Computed values

baddeleyite-type HfO2, hydrogen interstitial (H_i), q = +1; DFT (PBEsol); shortest H–O interatomic distance 1.00 Å; bond-stretching force constant k between H and its nearest O neighbor 35.6 eV/Å²; d(H–O) for the 2nd closest O atom 1.86 Å; H–O stretching force constant for the 2nd nearest O atom -1.1 eV/Å²; interatomic distance r(H–O) to the 3rd closest O atom 2.24 Å; H–O stretching force constant for the 3rd nearest O atom -0.6 eV/Å²